4H-silicon carbide, (10-10) face, H-terminated 8.0 Å slab; DFT (LDA); E_vac − E_CBM: 2.19 eV
InAl2As3 [Cc, no. 9], (010) face, 12.3 Å thick film; AM05; E_vac − E_CBM: 3.88 eV
Na2ZnPH [P2_1/m, no. 11], (100) face, 12.0 Å thick film; HSE12; E_vac − E_CBM: 0.88 eV
W3MoS7Se [Pm, no. 6], freestanding sheet, 2-layer-thick film; r2SCAN+D3(BJ) (remark: doubtful); E_vac − E_CBM: 3.94 eV